1. InGaZnO4 [P2/m], Mg on Zn's site next to Zn on Ga's site, Ga and Zn ordered in rows, charge -1, atom: O with 1 Ga at 1.85 Å, 1 Mg at 1.94 Å and 2 Zn at 1.95 to 2.34 Å, 1.9 Å from the defect: r2SCAN ΔSCF (remark: such values missed their lab check) O 1s core-level shift relative to the same site in the perfect crystal -0.97 eV, O 1s XPS chemical shift vs. the mean of all oxygen sites in the defect-free crystal -0.89 eV, O 1s initial-state CLS vs. the equivalent site in defect-free bulk -1.13 eV, screening contribution to the O 1s binding-energy shift with respect to the corresponding site in the pristine crystal 0.16 eV
2. gas-phase reaction TeI → Te + I: r2SCAN-D4//PBE0-D3(BJ) (remark: spin-orbit coupling is treated only roughly) bond dissociation enthalpy (BDE) at 298 K 186.4 kJ/mol
3. 4H-SiC [P63mc], interstitial B, 4H polytype, charge +3, no free-carrier scattering, averaged over directions: HSE06 (partly with r2SCAN force constants) + T-matrix and Boltzmann transport (remark: the same calculation in r2SCAN missed its lab check on dopants that give free carriers; the defect's scattering is probably a little low; from a small supercell, whose images affect the defect strongly) lattice heat conductivity for 1 × 10¹⁷ defects per cubic centimetre at 300 K 471 W m⁻¹ K⁻¹, κ$_{ph}$ (T = 300 K, n$_{def}$ = 1 × 10¹⁸ cm⁻³) 468 W m⁻¹ K⁻¹, lattice thermal conductivity at 300 K for a defect concentration of 1 × 10¹⁹ cm⁻³ 440 W m⁻¹ K⁻¹, κ$_{ph}$ (T = 300 K, N$_{def}$ = 1 × 10²⁰ cm⁻³) 339 W m⁻¹ K⁻¹, κ$_L$ at 300 K with 1 × 10²¹ defects/cm³ 201 W m⁻¹ K⁻¹
4. β-Ga2O3 (C2/m) with Ge on 4.17% of the Ga sites (1.6×10²¹ cm⁻³), periodic array of neutral dopants, site beside 4 O, at the undoped r2SCAN lattice, site symmetry m, no spin-orbit coupling: HSE06 on r2SCAN geometries (remark: this method missed its lab check; another form is close in energy, and other methods may prefer it) Fermi level position above the VBM 5.291 eV, upward shift of the absorption onset energy 1.165 eV, optical effective mass of electrons m*$_{opt}$ 0.451 m_e, ω$_p$ (unscreened) 2.20 eV
5. gaseous FSO3H, name: fluorosulfonic acid: B2GP-PLYP-D3(BJ)//ωB97X-D3(BJ) first vertical ionization energy 13.00 eV, IE_ad 12.15 eV
6. gas-phase reaction [Sn(OH)4]2 → 2 Sn(OH)4: a collision-limit estimate on r2SCAN-D4//PBE0-D3(BJ) (remark: not checked against measurements) upper-limit estimate of log10(k$_∞$ / s⁻¹) at T = 200 °C 5.8, upper-limit estimate of log10(k$_∞$ / s⁻¹) at T = 300 °C 8.3, upper-limit estimate of log10(k$_∞$ / s⁻¹) at T = 400 °C 10.1
7. polar orthorhombic HfO$_2$ whose cation sites are 6.25% Y and 3.12% Ti, with 1.56% of the O sites vacant to compensate, 0 GPa, one Hf$_{29}$Y$_2$TiO$_{63}$ quasirandom supercell, lowest of the unconstrained ferroelectric switching paths found, 32 formula units: HSE06 on r2SCAN+rVV10 geometries theoretical band gap E$_g$ (at the transition state) 4.86 eV
8. gaseous La(OH), name: hydroxolanthanum: binary-encounter-Bethe (BEB) theory on Hartree-Fock orbitals with an ωB97M-V threshold (remark: not checked against measurements; its ionization threshold is unsure; Hartree-Fock's electronic state may differ from DFT's) maximum total electron-impact ionization cross section 9.95 Å², electron impact energy at maximum σ$_{ion}$ 42 eV
9. acac overlayer on the (111) face of rhodium, 1.57 nm² cell, acac: acetylacetonate: rev-vdW-DF2 eΦ at an adsorbate coverage of 2.5 per nm² 4.24 eV, average net Bader charge on each adsorbate at 2.5 nm^-2 -0.76 e, eΦ at an adsorbate coverage of 3.2 per nm² 3.28 eV, average net Bader charge on each adsorbate at 3.2 nm^-2 -0.51 e, eΦ at an adsorbate coverage of 4.5 per nm² 3.55 eV, average net Bader charge on each adsorbate at 4.5 nm^-2 -0.47 e
10. Cl_W substitutional defect at the coincidence-site interface of tetragonal-phase WSi$_2$(110) and N-terminated TiN(111), interfacial solute density of one atom per 0.71 nm², 4:9 surface cells in coincidence at 0.2°, TiN side strained by 1.2% and 0.4%: RPBE (remark: not checked against measurements; an idealized interface, with no sites tried inside the TiN; the solute relaxes over 1 Å off that site) segregation energy at the most stable site, relative to a substitutional site in bulk WSi$_2$ (negative = favorable segregation) -4.39 eV
11. a-Al$_2$O$_3$ (7.2 OH/nm²), reaction O-[C2H6ClSi]* + MoO2Cl2 → O-MoOCl2(O[C2H6ClSi])* at a full inhibitor layer of dichlorodimethylsilane (bound by SiMe2Cl2 + H* → SiC2H6Cl* + HCl; 3.6 per nm²), less one molecule per cell,, lateral cell area 1.11 nm², under 10 Pa of gas: transition-state theory on ωB97M-V//r2SCAN+rVV10 (remark: not checked against measurements; one patch of a glass that a learned potential made; the product can fall back, so it assumes a further step that takes 1 s; the slab has a lower form; with estimated vibrations) log10(net TOF / s⁻¹) at 250 °C, without competing reactions -4.3, log10(net TOF / s⁻¹) at 400 °C, without competing reactions -6.2, log10(net TOF / s⁻¹) at 550 °C, without competing reactions -7.6
12. elementary step Al(CH$_2$CHCH$_2$)Cl$_2$* → Al(CH$_2$CHCH$_2$)Cl* + Cl* at the Al/Co-terminated (110) surface of CoAl: rev-vdW-DF2 (remark: this method missed its lab check) transition-state energy relative to the adsorbed reactant 0.13 eV, apparent activation barrier, referenced to the gas-phase reactant -2.87 eV
13. amorphous MoO$_3$ slab with a surface OH density of 4.1 per nm², modeling the native oxide on molybdenum, inhibitor layer of acetic acid (bound by AcOH + OH* → C2H3O2* + H2O), 1.46 nm² supercell: ωB97M-V//r2SCAN+rVV10 (remark: r2SCAN+rVV10 missed its lab check on layers' densities and losses; one patch of a glass that a learned potential made) reaction energy per newly adsorbed molecule as the surface density rises from 0 to 0.7 molecules/nm² -0.06 eV, reaction energy per newly adsorbed molecule as the surface density rises from 0.7 to 1.4 molecules/nm² -0.14 eV, reaction energy per newly adsorbed molecule as the surface density rises from 1.4 to 2 molecules/nm² 0.42 eV, reaction energy per newly adsorbed molecule as the surface density rises from 2 to 2.7 molecules/nm² 0.30 eV, reaction energy per newly adsorbed molecule as the surface density rises from 2.7 to 3.4 molecules/nm² -0.07 eV
14. the intermediate in the aqueous oxidation of the Ge-Si bond of GeH2(SiH3)-SiH3 (a cluster model of SiGe) by H2O2, 3 further explicit waters, etchant at 1 mol/L, multistep oxidation; at this point: with the bond whole: B3LYP-D4/C-PCM internuclear distance of the scissile Ge–Si bond to the leaving group 2.413 Å
15. CoCp2 adsorbed on hydroxylated hexagonal La2O3(0001), with 10.0 OH per nm², non-dissociative adsorption, θ = 0.83 nm⁻²: r2SCAN+rVV10 (remark: one of several forms of this termination; the surface is metastable, as it has a lower form) E$_{def}$,surf 0.07 eV, ΔE$_{def}$ of the adsorbate 0.02 eV, interaction energy between the distorted adsorbate and distorted surface -0.87 eV, nonlocal dispersion contribution to the adsorption energy -0.50 eV
16. Si substituting for Co at the asymmetric 61.9° grain boundary (1 -5 5)/(-7 -1 1) (Σ17) in fluorite CoSi2, most favorable arrangement found at an antisite density of 7.93 nm⁻²: LAK + Landauer transport (remark: the same calculation in r2SCAN missed its lab check on pure metals' clean boundaries; a lower structure may exist; may depend on the cell's size; may not be converged) specific resistance 3.07 fΩ m², average probability that an electron coming from the (1 -5 5) grain is reflected 71.0 %, average probability that an electron coming from the (-7 -1 1) grain is reflected 70.6 %, Landauer conductance per unit area 0.2309 ×10¹⁵ S/m²